compound, space group, theory, result
C6H18Cl4N2Pt, P21/c, r2SCAN+rVV10, elastic constant (C44) 8.9 GPa; elastic constant (C55) 7.9 GPa; elastic constant (C66) 7.9 GPa; elastic constant (C15) -2.6 GPa; elastic constant (C25) 1.5 GPa; elastic constant (C35) -1.4 GPa
Pt7Al2Sn, I4/mmm, r2SCAN meta-GGA, elastic constant (C11) 269 GPa; elastic constant (C12) 165 GPa; elastic constant (C13) 165 GPa; elastic constant (C33) 265 GPa; elastic constant (C44) 61.0 GPa; elastic constant (C66) 87.7 GPa
Ti4ON3, Pm-3m, r2SCAN meta-GGA, elastic constant (C11) 606 GPa; elastic constant (C12) 123 GPa; elastic constant (C44) 143 GPa
Sr2Ag2In3, C2/m, r2SCAN meta-GGA, elastic constant (C11) 64.8 GPa; elastic constant (C12) 33.6 GPa; elastic constant (C13) 24.2 GPa; elastic constant (C22) 80.2 GPa; elastic constant (C23) 41.2 GPa; elastic constant (C33) 68.2 GPa
La4Ni3Si, Pmm2, r2SCAN meta-GGA, elastic constant (C44) 19.0 GPa; elastic constant (C55) 12.3 GPa; elastic constant (C66) 25.0 GPa
ThRh, Cmcm, r2SCAN meta-GGA, elastic constant (C44) 35.9 GPa; elastic constant (C55) 29.7 GPa; elastic constant (C66) 6.1 GPa
Mg5AuZn2, I4/mcm, r2SCAN meta-GGA, elastic constant (C11) 102 GPa; elastic constant (C12) 37.4 GPa; elastic constant (C13) 45.2 GPa; elastic constant (C33) 64.8 GPa; elastic constant (C44) 38.9 GPa; elastic constant (C66) 38.3 GPa
Ni6AuZn2, C2/m, r2SCAN meta-GGA, elastic constant (C44) 97.7 GPa; elastic constant (C55) 61.1 GPa; elastic constant (C66) 97.9 GPa; elastic constant (C15) 29.9 GPa; elastic constant (C25) -4.8 GPa; elastic constant (C35) -23.5 GPa
La3CoSn7, Amm2, r2SCAN meta-GGA, elastic constant (C11) 112 GPa; elastic constant (C12) 49.5 GPa; elastic constant (C13) 37.8 GPa; elastic constant (C22) 127 GPa; elastic constant (C23) 33.9 GPa; elastic constant (C33) 104 GPa
ordered InSb0.5P0.5, P-4m2, r2SCAN+rVV10, elastic constant (C11) 98.5 GPa; elastic constant (C12) 25.0 GPa; elastic constant (C13) 44.0 GPa; elastic constant (C33) 80.4 GPa; elastic constant (C44) 33.6 GPa; elastic constant (C66) 17.7 GPa
Tl2GeSe3, P-1, r2SCAN+rVV10, elastic constant (C44) 12.5 GPa; elastic constant (C55) 6.9 GPa; elastic constant (C66) 2.9 GPa; elastic constant (C14) -0.9 GPa; elastic constant (C15) -1.0 GPa; elastic constant (C16) -1.4 GPa
Hf2AlSi2, Immm, r2SCAN meta-GGA, elastic constant (C44) 94.4 GPa; elastic constant (C55) 125 GPa; elastic constant (C66) 93.1 GPa
AgVP2O7, P21/c, r2SCAN+U, elastic constant (C44) 73.7 GPa; elastic constant (C55) 37.0 GPa; elastic constant (C66) 52.8 GPa; elastic constant (C15) -2.6 GPa; elastic constant (C25) -14.0 GPa; elastic constant (C35) 3.9 GPa
LaIrC2, Cc, r2SCAN meta-GGA, elastic constant (C11) 240 GPa; elastic constant (C12) 122 GPa; elastic constant (C13) 111 GPa; elastic constant (C22) 235 GPa; elastic constant (C23) 116 GPa; elastic constant (C33) 384 GPa
Ba3InTe2O9, P-3m1, r2SCAN meta-GGA, elastic constant (C11) 226 GPa; elastic constant (C12) 87.3 GPa; elastic constant (C13) 89.5 GPa; elastic constant (C33) 227 GPa; elastic constant (C44) 71.2 GPa; elastic constant (C14) -2.0 GPa
CaLaFeVO6, Pc, r2SCAN+U, elastic constant (C46) -0.1 GPa
AgIn4AlSe8, P-42m, r2SCAN+rVV10, elastic constant (C11) 51.0 GPa; elastic constant (C12) 31.8 GPa; elastic constant (C13) 25.7 GPa; elastic constant (C33) 40.8 GPa; elastic constant (C44) 18.8 GPa; elastic constant (C66) 26.7 GPa
BaNiHfS3, Cmcm, r2SCAN meta-GGA, elastic constant (C11) 167 GPa; elastic constant (C12) 49.2 GPa; elastic constant (C13) 28.8 GPa; elastic constant (C22) 119 GPa; elastic constant (C23) 49.2 GPa; elastic constant (C33) 191 GPa
MnCrTeO6, C2/c, r2SCAN+U, elastic constant (C46) 32.3 GPa
Ca6As3O2, I4/mmm, r2SCAN meta-GGA, elastic constant (C11) 96.9 GPa; elastic constant (C12) 48.1 GPa; elastic constant (C13) 36.8 GPa; elastic constant (C33) 104 GPa; elastic constant (C44) 29.4 GPa; elastic constant (C66) 49.6 GPa
Ce2MnN3, Immm, r2SCAN meta-GGA, elastic constant (C11) 243 GPa; elastic constant (C12) 63.0 GPa; elastic constant (C13) 91.5 GPa; elastic constant (C22) 363 GPa; elastic constant (C23) 99.0 GPa; elastic constant (C33) 349 GPa
SrNiGe, C2/m, r2SCAN meta-GGA, elastic constant (C46) 10.0 GPa
cubic Laves phase TaCo2, -, r2SCAN meta-GGA, elastic constant (C11) 332 GPa; elastic constant (C12) 177 GPa; elastic constant (C44) 121 GPa
Y5Hf3N8, R-3m, r2SCAN meta-GGA, elastic constant (C11) 409 GPa; elastic constant (C12) 104 GPa; elastic constant (C13) 113 GPa; elastic constant (C33) 407 GPa; elastic constant (C44) 160 GPa; elastic constant (C14) -10.1 GPa
LaPdAlN, P4/nmm, r2SCAN meta-GGA, elastic constant (C11) 153 GPa; elastic constant (C12) 97.9 GPa; elastic constant (C13) 96.4 GPa; elastic constant (C33) 228 GPa; elastic constant (C44) 61.0 GPa; elastic constant (C66) 73.3 GPa
MgNiAl3, Pnma, r2SCAN meta-GGA, elastic constant (C44) 35.5 GPa; elastic constant (C55) 29.3 GPa; elastic constant (C66) 64.5 GPa
Ru2FeAl, Fm-3m, r2SCAN meta-GGA, elastic constant (C11) 363 GPa; elastic constant (C12) 166 GPa; elastic constant (C44) 157 GPa
BaRu2Ga2C, P4/mmm, r2SCAN meta-GGA, elastic constant (C11) 292 GPa; elastic constant (C12) 116 GPa; elastic constant (C13) 49.8 GPa; elastic constant (C33) 105 GPa; elastic constant (C44) 80.3 GPa; elastic constant (C66) 113 GPa
Zr3SnB, Cmcm, r2SCAN meta-GGA, elastic constant (C11) 201 GPa; elastic constant (C12) 91.3 GPa; elastic constant (C13) 77.2 GPa; elastic constant (C22) 161 GPa; elastic constant (C23) 71.3 GPa; elastic constant (C33) 264 GPa
KCeAgS3, Cmcm, r2SCAN+rVV10, elastic constant (C44) 9.0 GPa; elastic constant (C55) 28.7 GPa; elastic constant (C66) 18.6 GPa
UOCl4, I4/m, r2SCAN+rVV10, elastic constant (C11) 14.6 GPa; elastic constant (C12) 9.6 GPa; elastic constant (C13) 7.9 GPa; elastic constant (C33) 201 GPa; elastic constant (C44) 9.9 GPa; elastic constant (C66) 9.8 GPa
Pd4Au3Ge, I4/mmm, r2SCAN meta-GGA, elastic constant (C11) 196 GPa; elastic constant (C12) 130 GPa; elastic constant (C13) 162 GPa; elastic constant (C33) 180 GPa; elastic constant (C44) 51.7 GPa; elastic constant (C66) 18.0 GPa